Simulation summary

| Compound | Symmetry | Case | Method | Remark | Result |
|---|---|---|---|---|---|
| AlN (aluminium nitride) | - | C substituting for N, neutral spin-1/2 center, direction-averaged | HSE06 (partly with r²SCAN force constants) + T-matrix and Boltzmann transport | the same calculation in r2SCAN missed its lab check; leaves out scattering by the defect's spin or reorientation; from a small supercell, whose images affect the defect strongly | defect density threshold for 10% suppression of κ_ph at room temperature 5.4e+18 per cm³; defect density threshold for 50% suppression of κ_ph at room temperature 7.5e+19 per cm³ |
| MgO (magnesia) | - | Y substituting for Mg, +1 charge state, excluding phonon scattering by free carriers | HSE06 (partly with r²SCAN force constants) + T-matrix and Boltzmann transport | the same calculation in r2SCAN missed its lab check on dopants that give free carriers; the defect's scattering is probably a little low | defect density threshold for 10% suppression of κ_ph at room temperature 2.4e+19 per cm³; defect density threshold for 50% suppression of κ_ph at room temperature 4.1e+20 per cm³ |
| diamond (carbon) | - | substitutional La atom, -1 charge state, excluding phonon scattering by free carriers | PBEsol (partly with r²SCAN force constants) + T-matrix and Boltzmann transport | the same calculation in r2SCAN missed its lab check on dopants that give free carriers; from a small supercell, whose images affect the defect strongly | defect density threshold for 10% suppression of κ_ph at room temperature 1.3e+18 per cm³; defect density threshold for 50% suppression of κ_ph at room temperature 1.5e+19 per cm³ |
| 4H-carborundum | - | W substituting for Si, 4H, Si(k) site, q = +2, free-carrier scattering neglected, directionally averaged | HSE06 (partly with r²SCAN force constants) + T-matrix and Boltzmann transport | the same calculation in r2SCAN missed its lab check on dopants that give free carriers; the defect's scattering is probably a little low; from a small supercell, whose images affect the defect strongly | defect density threshold for 10% suppression of κ_ph at room temperature 7.1e+17 per cm³; defect density threshold for 50% suppression of κ_ph at room temperature 2.3e+19 per cm³ |
| cubic BAs | F-43m | H on As's site, charge -1, 1 unpaired electron, H relaxed off the site, no free-carrier scattering | r²SCAN + T-matrix and Boltzmann transport | this method missed its lab check on dopants that give free carriers; leaves out scattering by the defect's spin or reorientation | defect density threshold for 10% suppression of κ_ph at room temperature 3.3e+17 per cm³; defect density threshold for 50% suppression of κ_ph at room temperature 3.3e+18 per cm³ |
| tetragonal rutile stannic oxide | - | Si substituting for Sn, charge state 0, orientational average | r²SCAN + T-matrix and Boltzmann transport | this method missed its lab check | defect density threshold for 10% suppression of κ_ph at room temperature 4.4e+19 per cm³; defect density threshold for 50% suppression of κ_ph at room temperature 6.5e+20 per cm³ |
| InAs (indium(III) arsenide) | - | Ge substituting for As, -1 charge state, excluding phonon scattering by free carriers | PBEsol (partly with r²SCAN force constants) + T-matrix and Boltzmann transport | the same calculation in r2SCAN missed its lab check on dopants that give free carriers; the defect's scattering is probably a little low; the change in the bonds probably reaches beyond the atoms calculated; the host's gap nearly or wholly closes in this functional | defect density threshold for 10% suppression of κ_ph at room temperature 7.7e+19 per cm³ |
| cubic boron nitride | - | Mg substituting for B, q = +1, 2S = 2, no scattering by free electrons or holes | HSE06 (partly with r²SCAN force constants) + T-matrix and Boltzmann transport | the same calculation in r2SCAN missed its lab check on dopants that give free carriers; the defect's scattering is probably a little low; leaves out scattering by the defect's spin or reorientation; rough, as its spin state depends on the k-points | defect density threshold for 10% suppression of κ_ph at room temperature 3.2e+18 per cm³; defect density threshold for 50% suppression of κ_ph at room temperature 6.1e+19 per cm³ |
| zinc-blende GeSi | - | Bi substituting for Si, ordered model, q = +1, without phonon-carrier scattering | PBEsol (partly with r²SCAN force constants) + T-matrix and Boltzmann transport | the same calculation in r2SCAN missed its lab check on dopants that give free carriers; from a small supercell, whose images affect the defect strongly; the real, disordered material conducts heat much less well | defect density threshold for 10% suppression of κ_ph at room temperature 6.8e+17 per cm³; defect density threshold for 50% suppression of κ_ph at room temperature 3.4e+19 per cm³ |
| rhombohedral ZnInGaO4 (IGZO) | R3m | As substituting for Ga, modeled as ordered, net charge +2 per defect, ignoring phonon scattering by free carriers, mean over all directions | HSE06 (partly with r²SCAN force constants) + T-matrix and Boltzmann transport | the same calculation in r2SCAN missed its lab check on dopants that give free carriers; the defect's scattering is probably a little low; the real, disordered material conducts heat much less well | defect density threshold for 10% suppression of κ_ph at room temperature 9.3e+19 per cm³ |
| GaN (gallium(III) nitride) | - | Na substituting for Ga, q = -2, without phonon-carrier scattering, orientational average | HSE06 (partly with r²SCAN force constants) + T-matrix and Boltzmann transport | the same calculation in r2SCAN missed its lab check on dopants that give free carriers; the defect's scattering is probably a little low | defect density threshold for 10% suppression of κ_ph at room temperature 1.1e+19 per cm³; defect density threshold for 50% suppression of κ_ph at room temperature 1.4e+20 per cm³ |
| zinc-blende AlAs | F-43m | interstitial H, charge +1, no free-carrier scattering | HSE06 (partly with r²SCAN force constants) + T-matrix and Boltzmann transport | the same calculation in r2SCAN missed its lab check on dopants that give free carriers; the defect's scattering is probably a little low; rough, as an atom is too loosely held to be harmonic | defect density threshold for 10% suppression of κ_ph at room temperature 2.3e+18 per cm³; defect density threshold for 50% suppression of κ_ph at room temperature 3.9e+19 per cm³ |
| AlSb | F-43m | As on Sb's site, neutral | PBEsol (partly with r²SCAN force constants) + T-matrix and Boltzmann transport | the same calculation in r2SCAN missed its lab check | defect density threshold for 10% suppression of κ_ph at room temperature 2.7e+19 per cm³; defect density threshold for 50% suppression of κ_ph at room temperature 5e+20 per cm³ |
| sapphire (aluminium oxide) | - | H interstitial defect, q = +1, without phonon-carrier scattering, orientational average | PBEsol (partly with r²SCAN force constants) + T-matrix and Boltzmann transport | the same calculation in r2SCAN missed its lab check on dopants that give free carriers; the defect's scattering is probably a little low | defect density threshold for 10% suppression of κ_ph at room temperature 1.4e+20 per cm³ |
| cubic aluminium phosphide | - | Ga substituting for Al, charge state q = 0 | HSE06 (partly with r²SCAN force constants) + T-matrix and Boltzmann transport | the same calculation in r2SCAN missed its lab check | defect density threshold for 10% suppression of κ_ph at room temperature 1.1e+19 per cm³; defect density threshold for 50% suppression of κ_ph at room temperature 1.7e+20 per cm³ |
| Si (elemental silicon) | - | substitutional N atom, N relaxes away from the ideal site, net defect charge -1, phonon scattering by carriers not included | PBEsol (partly with r²SCAN force constants) + T-matrix and Boltzmann transport | the same calculation in r2SCAN missed its lab check on dopants that give free carriers; from a small supercell, whose images affect the defect strongly; sensitive to a small gap between the defect's levels | defect density threshold for 10% suppression of κ_ph at room temperature 2.8e+18 per cm³; defect density threshold for 50% suppression of κ_ph at room temperature 5.4e+19 per cm³ |